When V3W2Al (P4/mmm) is calculated with PET-OMat-S (machine-learned potential), the V/N is 14.7 Å³/atom.